Al₅GaP₅As [Cm] / r²SCAN (remark: doubtful) / electron effective mass m* 0.33 m_e
Al₂Cu₂S₃Te [C2] / LDA+SOC / electron effective mass m* 0.20 m_e